Calculated properties

LiPt4Ni2Pd2 (Imm2) by HSE06 → formation energy -0.31 eV/atom